| Formula | Symmetry | System | Theory | Remark | Result |
|---|---|---|---|---|---|
| a-SiO₂ with OH coverage of 4.1 nm⁻² | - | N atom (in C7H18NSi, which has no bond to the surface; bonded to H, 2 C and Si; donating an H bond to O) of reacted trimethyl(pyrrolidino)silane (turned into C7H18NSi (with H from the slab, with no bond to the surface)), coverage 0.69 per nm² | r2SCAN ΔSCF on r2SCAN+rVV10 geometries | not checked against measurements; one small patch, and a learned potential made the glass; the surface is metastable, as it has a lower form; other products may be lower | core-level N 1s binding-energy shift (relative to N bonded to 2 C and Si in gaseous SiMe3(NC4H8)) 2.42 eV; initial-state part of the N 1s shift (relative to N bonded to 2 C and Si in gaseous SiMe3(NC4H8)) 3.11 eV; final-state (screening) part of the N 1s shift (relative to N bonded to 2 C and Si in gaseous SiMe3(NC4H8)) -0.69 eV |
| β-Si3N4 | P63/m | Si on N's site next to interstitial O, charge -3, on the N site with 3 Si at 1.73 to 1.74 Å, atom: N with 3 Si at 1.67 to 1.88 Å, 2.8 Å from the defect | r2SCAN ΔSCF | such values missed their lab check | N 1s core-level shift relative to the same site in the perfect crystal -2.64 eV; N 1s XPS chemical shift vs. the mean of all nitrogen sites in the defect-free crystal -2.54 eV; initial-state term of ΔEB(N 1s) (defective minus perfect crystal, same site) -2.28 eV; final-state term of the N 1s CLS (referenced to the equivalent site in the defect-free bulk) -0.36 eV |
| (2×2)-O_hcp/Ru(0001) at θ_O = 0.25 | - | N atom (bonded to 2 C and Al; one of 3 alike) of intact adsorbed Al(NMe2)3, coverage 0.99 per nm² | r2SCAN ΔSCF on r2SCAN+rVV10 geometries | not checked against measurements | core-level N 1s binding-energy shift (relative to N bonded to 2 C and Al in gaseous Al(NMe2)3, after adding the adsorbate-free surface's work function) -0.60 eV; initial-state part of the N 1s shift (relative to N bonded to 2 C and Al in gaseous Al(NMe2)3, after adding the adsorbate-free surface's work function) 1.58 eV; final-state (screening) part of the N 1s shift (relative to N bonded to 2 C and Al in gaseous Al(NMe2)3, after adding the adsorbate-free surface's work function) -2.18 eV |
| a-HfO₂ with OH coverage of 6.7 nm⁻² | - | N atom (bonded to 2 H and N, and to Hf of the surface) of intact adsorbed N2H4, coverage 0.84 per nm² | PBEsol ΔSCF on r2SCAN+rVV10 geometries | not checked against measurements; one small patch, and a learned potential made the glass | ΔEB(N 1s) relative to N coordinated by 2 H and one N in N₂H₄ gas -0.14 eV |